DFT results

crystal & case & functional & remark & (+4/+3) charge transition level above the VBM of amorphous InGaZn4O7 [eV] \\
\hline
defect complex of C_O and H near the interface of amorphous HfO2 on amorphous InGaZn4O7 & 3.7 Å into the amorphous InGaZn4O7 from interface 1 & HSE06 & one site in one model; a metastable level; the glass itself may hold the carrier; includes a wider rearrangement of the stack; this method missed its lab check & 1.53 \\
N_O near the a-Al2O3/a-InGaZn4O7 interface & 1.0 Å into the amorphous InGaZn4O7 from interface 1, at a site bonded to 1 Al + 2 Ga + 1 Zn & TASK & one site in one model; one charge is only metastable; includes a wider rearrangement of the stack; not converged with the cell's size; the same calculation in HSE06 missed its lab check & -1.08 \\